Simulation summary

## bare Ru(0001), band of the symmetric N-C stretch of CH3 bonded to N (one mode per cell) at the reacting site before the step NMe2* + H* → HNMe2 (earlier: HNMe2 dissociates at a bond to H), 1.0 nm² cell
GGA-PBEsol results
average length of the stretching bonds: 1.457 Å

## gas-phase dissociative ionization e⁻ + Fe(cod) → Fe + cod⁺ + 2 e⁻, cod: 1,5-cyclooctadiene
ωB97M-V//ωB97X-D3(BJ) results
remark: not checked against measurements; spin-contaminated
thermodynamic threshold energy at 0 K: 9.19 eV